DFT results

VTaSe₅ (#107) (P = 1.5 GPa) was studied in GGA-PBE, where its mean atomic volume equals 36.2 Å3/atom.